First-principles data

According to GGA-PBEsol, PdPt₅B₂ (Immm) has a bulk modulus of 254 GPa.

According to PET-OMat-S (machine-learned potential), InB₆N₄P₃ (Imm2) has a bulk modulus of 200 GPa.

At the r²SCAN level, SrNiGa₆ (P4/mmm) shows a bulk modulus of 75 GPa.

According to r²SCAN, Mg₃Hg₃Se₅Te (P3m1) has a bulk modulus of 47 GPa.

At the PET-OMat-S (machine-learned potential) level, MnFeCoNi (Pmmm) shows a bulk modulus of 114 GPa.

At the PET-OMat-S (machine-learned potential) level, AlPd₆Te (P4/mmm) shows a bulk modulus of 128 GPa.

According to SevenNet-0 (machine-learned potential), Mo₁₀CuNiAl₄ (I4̄2m) has a bulk modulus of 213 GPa.

At the r²SCAN level, Ti₇Sn (I4/mmm) (remark: doubtful) shows a bulk modulus of 108 GPa.

According to r²SCAN, Zr₃NbFe₂ (P4/mmm) (same cell size and shape as Ti₃NbFe₂) has a bulk modulus of 281 GPa.

At the GGA-PBEsol level, Ca₃GeO₅ (I4/mcm) shows a bulk modulus of 95 GPa.

According to r²SCAN, InAl3AsSb3 (Pmm2) has a bulk modulus of 56 GPa.

According to MACE-MPA-0 (machine-learned potential), Hf₂Co₆B (Fm3̄m) has a bulk modulus of 183 GPa.